DFT results

Ba7Mo4O19 in #12 by a calculation of effective masses (r2SCAN on HSE06's structure, without spin-orbit coupling) → vertical energy spacing from the valence band edge to the next band below 0.12 eV
phenakite-type BeP2N4 by a calculation of effective masses (r2SCAN on HSE06's structure, without spin-orbit coupling) → vertical energy spacing from the valence band edge to the next band below 0.76 eV
K2MgSnTe4 in I-42m by a calculation of effective masses (r2SCAN on HSE06's structure, without spin-orbit coupling) → vertical energy spacing from the valence band edge to the next band below 0.36 eV
xenotime YPO4 by a calculation of effective masses (r2SCAN on HSE06's structure, without spin-orbit coupling) → vertical energy spacing from the valence band edge to the next band below 0.49 eV
CdZn3Se4 in #215 by a calculation of effective masses (r2SCAN on HSE06's structure, without spin-orbit coupling) → vertical energy spacing from the valence band edge to the next band below 0.00 eV
Sr3MoO6 in #14 by a calculation of effective masses (r2SCAN on HSE06's structure, without spin-orbit coupling) → vertical energy spacing from the valence band edge to the next band below 0.00 eV
Mg3MoO6 in #146 by a calculation of effective masses (r2SCAN on HSE06's structure, without spin-orbit coupling) → vertical energy spacing from the valence band edge to the next band below 0.10 eV
Ti3GeO8 in #71 by a calculation of effective masses (r2SCAN on HSE06's structure, without spin-orbit coupling) → vertical energy spacing from the valence band edge to the next band below 0.53 eV
Cl in Cmce by a calculation of effective masses (r2SCAN on HSE06's structure, without spin-orbit coupling) → vertical energy spacing from the valence band edge to the next band below 0.15 eV
pyrite-type MgTe2 by a calculation of effective masses (r2SCAN on HSE06's structure, without spin-orbit coupling) → vertical energy spacing from the valence band edge to the next band below 0.22 eV
MgHg2CdTe4 in #121 by a calculation of effective masses (r2SCAN on HSE06's structure, without spin-orbit coupling) → vertical energy spacing from the valence band edge to the next band below 0.00 eV
MgGa2SnN4 in #31 by a calculation of effective masses (r2SCAN on HSE06's structure, without spin-orbit coupling) → vertical energy spacing from the valence band edge to the next band below 0.03 eV
BaSr2Nb2O8 in #166 by a calculation of effective masses (r2SCAN on HSE06's structure, without spin-orbit coupling) → vertical energy spacing from the valence band edge to the next band below 0.11 eV
zircon-type ScAsO4 in #141 by a calculation of effective masses (r2SCAN on HSE06's structure, without spin-orbit coupling) → vertical energy spacing from the valence band edge to the next band below 0.41 eV
Ti3SnO8 in #3 by a calculation of effective masses (r2SCAN on HSE06's structure, without spin-orbit coupling) → vertical energy spacing from the valence band edge to the next band below 0.09 eV
MgGaAlTe4 in I-4 by a calculation of effective masses (r2SCAN on HSE06's structure, without spin-orbit coupling) → vertical energy spacing from the valence band edge to the next band below 0.00 eV
MgBe2Se3 in #9 by a calculation of effective masses (r2SCAN on HSE06's structure, without spin-orbit coupling) → vertical energy spacing from the valence band edge to the next band below 0.05 eV
Mg3SeS2 in Cc by a calculation of effective masses (r2SCAN on HSE06's structure, without spin-orbit coupling) → vertical energy spacing from the valence band edge to the next band below 0.08 eV
Zn3BeTe4 in #215 by a calculation of effective masses (r2SCAN on HSE06's structure, without spin-orbit coupling) → vertical energy spacing from the valence band edge to the next band below 0.00 eV
InAl3N4 in #8 by a calculation of effective masses (r2SCAN on HSE06's structure, without spin-orbit coupling) → vertical energy spacing from the valence band edge to the next band below 0.20 eV
bismutocolumbite (BiNbO4) by a calculation of effective masses (r2SCAN on HSE06's structure, without spin-orbit coupling) → vertical energy spacing from the valence band edge to the next band below 0.11 eV
zinc-blende GaSb in #216 by a calculation of effective masses (r2SCAN on HSE06's structure, without spin-orbit coupling) → vertical energy spacing from the valence band edge to the next band below 0.00 eV